First-principles data

compound  case  theory  remark  height above the adsorbate-free surface's top heavy atom [Å]
hydroxylated α-Al2O3(0001), with 15.3 bridging OH per nm²  Al atom (in C3H8AlO2; bonded to 2 O, and to 3 O of the surface) of the adsorbed product of the step O-AlMe(OiPr)* + H2O → O-Al(OH)(OiPr)* + CH4 (earlier: AlMe2(OiPr) monomer binds at O-H and loses Me as CH4), coverage 0.73 per nm²  r2SCAN+rVV10  the product may have lower forms  1.0
clean Mo(110)  C atom (bonded to O and 3 C; C-O 1.42 Å, C-C 1.53 Å) of intact adsorbed Hf(OtBu)4, coverage 0.65 per nm²  r2SCAN+rVV10  -  4.4
clean Pt(111)  C atom (in C11H10Co2O5; bonded to O and Co; C-O 1.14 Å, C-Co 1.75 Å) of the adsorbed product of the step CCTBA → CO* + C11H10Co2O5* (CCTBA dissociates at its Co-C bond), coverage 0.94 per nm²  r2SCAN+rVV10  the program warned about the relaxation's electronic state; the product may have lower forms  3.1
clean Cu(111)  N atom (bonded to 2 C and Hf; N-C 1.45 Å, N-Hf 2.04 Å) of intact adsorbed Hf(NEtMe)4, coverage 0.67 per nm²  r2SCAN+rVV10  -  3.0
H/Si(100)-(2×1) (1 ML, one H per dimer atom)  Cl atom (bonded to Mo; Cl-Mo 2.27 Å) of intact adsorbed MoOCl4, coverage 0.85 per nm²  r2SCAN+rVV10  partly dissociated, with a bond stretched by over 18%; at best metastable, as a reacted form is lower; a bond of the surface opens  4.3
p(2×2)-O/Ir(111) (0.25 ML, fcc hollow)  Cl atom (in Cl4Nb; bonded to Nb, and to Ir of the surface; Cl-Nb 2.82 Å, Cl-surface Ir 2.41 Å) of reacted NbCl5 (split into Cl4Nb (on Ir and O) and Cl (on Ir)), coverage 0.98 per nm²  r2SCAN+rVV10  other products may be lower  1.2